{"formula": "TiNiZn₂", "sg": "Fm3̄m", "case": "(2 1 1) facet, spin-unpolarized", "xc": "DFT (r2SCAN)", "work function φ [eV]": 4.28}
{"formula": "InNbO₃", "sg": "Fd3̄m", "xc": "hybrid DFT (HSE06)", "heat of formation [eV atom⁻¹]": -2.13}
{"formula": "TbIBr2", "sg": "C2/m", "xc": "DFT (r2SCAN)", "CBM effective mass [m_e]": 0.87}
{"formula": "AlSiSe", "sg": "R-3m", "xc": "r2SCAN+rVV10", "mass per unit volume [g cm⁻³]": 3.17, "formation energy ΔEcp relative to the most competing phases [meV atom⁻¹]": -18, "atomisation energy per atom [eV atom⁻¹]": 4.33}
{"formula": "Ba₃Ru₂O₉", "sg": "R3̄m", "case": "(0001) facet", "xc": "DFT (r2SCAN)", "surface energy per unit area [J/m^2]": 0.45}
{"formula": "RbBaPS₄", "sg": "Pnma", "xc": "hybrid DFT (HSE06)", "net spin moment [Bohr magnetons per atom]": 0.00}
{"formula": "V₃GeN", "sg": "Cmcm", "xc": "DFT (r2SCAN)", "incompressibility [GPa]": 210}
{"formula": "NiPd3S4", "sg": "P42/m", "case": "(101) surface, sites: 1", "xc": "the study of adsorption in the RPA (on RPBE's orbitals and r2SCAN's structures)", "carbon adsorption energy in the random phase approximation [eV]": 2.95}
{"formula": "CuAl2-type Fe₂B", "case": "(2 1 1) facet", "observed": "Fe2B (I4/mcm): work function = 3.3 eV", "xc": "RPBE", "work function φ [eV]": 4.64}
{"formula": "HfRe₂", "sg": "P6₃/mmc", "case": "(213̄0) facet", "xc": "DFT (r2SCAN)", "surface energy per unit area [J/m^2]": 3.15}
{"formula": "orthorhombic NaTaO₃", "sg": "Pnma", "xc": "a fit to the RPA's screening (on r2SCAN's bands)", "range-separation parameter [Å⁻¹]": 1.34}
{"formula": "NbRhSi", "sg": "Pnma", "case": "(0 0 1) facet", "xc": "DFT (r2SCAN)", "surface energy per unit area [J/m^2]": 2.91}
{"formula": "La3Ni3Sn", "sg": "Cmcm", "xc": "DFT (r2SCAN)", "heat of formation [eV atom⁻¹]": -0.44}
{"formula": "ScRh3Ga2", "sg": "Cmmm", "case": "(131) surface", "xc": "DFT (r2SCAN)", "surface energy per unit area [J/m^2]": 1.60}
{"formula": "Cu₂SnSe₂S", "sg": "Cmc2₁", "case": "(0 1 0) facet", "xc": "r2SCAN+rVV10", "surface energy per unit area [J/m^2]": 0.46}
{"formula": "BeSiSb₂", "sg": "I4̄2d", "case": "spin-unpolarized", "xc": "r2SCAN+rVV10", "mass per unit volume [g cm⁻³]": 4.79, "atomisation energy per atom [eV atom⁻¹]": 3.53}